Calculations on As substituting for P in Nb4CoP [P4/mcc] (1 in 4) with PBEsol yield a density of states N(E) averaged over approximately E$_F$ ± 0.4 eV of 0.876 states/eV per atom.
With r2SCAN, we obtain for Nb$_6$RuIn [Pm$\bar{3}$, cubic] a density of states N(E) averaged over approximately E$_F$ ± 0.4 eV of 0.730 states/eV per atom.
With PBEsol, we obtain for a vanadium dopant on an Ir site in CaIrO$_3$ [P6$_3$22, hexagonal] (site fraction 1/6) a density of states N(E) averaged over approximately E$_F$ ± 0.4 eV of 0.412 states/eV per atom.
Calculations on A15 W3Si [Pm-3n] with PBEsol yield a density of states N(E) averaged over approximately E$_F$ ± 0.4 eV of 0.434 states/eV per atom, a shear modulus (VRH average) of 149.7 GPa, a modulus of elasticity (Hill average) of 384.4 GPa, an elastic tensor component C$_{11}$ of 562.5 GPa, an elastic tensor component C$_{12}$ of 163.7 GPa and an elastic tensor component C$_{44}$ of 123.4 GPa.
With TM, we obtain for Ta5Rh [P4/mmm] a density of states N(E) averaged over approximately E$_F$ ± 0.4 eV of 0.828 states/eV per atom.
With rMS-RPBEl, we obtain for a Ru dopant on a Pd site (RuPd) (site 2 of 2) in D022 NbPd$_3$ [I4/mmm, tetragonal] (site fraction 1/27) a density of states N(E) averaged over approximately E$_F$ ± 0.4 eV of 0.519 states/eV per atom.
With PBEsol, we obtain for Ag$_3$Au$_5$Sn$_8$ [C2/m, monoclinic] a density of states N(E) averaged over approximately E$_F$ ± 0.4 eV of 0.345 states/eV per atom and a formation energy referenced to the P63/mmc phases of AuSn and AgSn of -8.104 meV/atom.
With r2SCAN, we obtain for La$_2$GaAl$_5$ [Amm2, orthorhombic] a density of states N(E) averaged over approximately E$_F$ ± 0.4 eV of 0.309 states/eV per atom.
Calculations on MnAu$_2$Ag [I$\bar{4}$m2, tetragonal] with LDA yield a density of states N(E) averaged over approximately E$_F$ ± 0.4 eV of 0.429 states/eV per atom, a spin polarization near E$_F$ of -34.73 % and a largest on-site spin moment of 4.123 Bohr magnetons.
Calculations on In$_5$GaP$_2$Sb$_4$ [Cm, monoclinic] with r2SCAN+SOC yield a density of states N(E) averaged over approximately E$_F$ ± 0.4 eV of 0.037 states/eV per atom.
With vdW-DF3-opt2, we obtain for a Ga dopant on a Ge site (GaGe) (site 4 of 6) in Ge$_3$C$_4$ [Cm, monoclinic] (site fraction 1/18) a density of states N(E) averaged over approximately E$_F$ ± 0.4 eV of 0.179 states/eV per atom.
With rev-vdW-DF2, we obtain for an Ag dopant on a Si site (AgSi) in ThSi2-type YSi$_2$ (site fraction 1/20) a density of states N(E) averaged over approximately E$_F$ ± 0.4 eV of 0.408 states/eV per atom.